Calculated properties

formula, space group, method, remark, result
In3BiS4, #9, HSE06 with spin–orbit coupling, -, "relaxation-time-normalized electrical conductivity of the undoped crystal along its most conductive axis at 600 K 0.00028 ×10¹⁸ per Ω m s; relaxation-time-normalized electrical conductivity of the undoped crystal along its most conductive axis at 900 K 0.016 ×10¹⁸ per Ω m s; electrical conductivity divided by relaxation time (undoped, second-best conducting axis, 600 K) 0.00016 ×10¹⁸ per Ω m s; electrical conductivity divided by relaxation time (undoped, second-best conducting axis, 900 K) 0.0091 ×10¹⁸ per Ω m s; smallest eigenvalue of the σ/τ tensor at zero doping and 600 K 0.00015 ×10¹⁸ per Ω m s; smallest eigenvalue of the σ/τ tensor at zero doping and 900 K 0.0082 ×10¹⁸ per Ω m s"
Ta6Mg3O11, #164, r2SCAN with spin–orbit coupling, "The undoped crystal's own electrons and holes change the coefficient by 10 μV/K or more up to 10¹⁹ per cm³ at 600 K and up to 10²⁰ at 900 K, and the second set's often at heavier doping and lower temperature too. Those values, of which some even have their sign reversed, hang on the gap, and on giving electrons and holes the same relaxation time. r2SCAN usually makes a gap too narrow. HSE06 gives these bands a gap of 1.17 eV", undoped electrical conductivity over relaxation time at 300 K 0.00017 ×10¹⁸ per Ω m s; undoped electrical conductivity over relaxation time at 600 K 0.060 ×10¹⁸ per Ω m s; undoped electrical conductivity over relaxation time at 900 K 0.51 ×10¹⁸ per Ω m s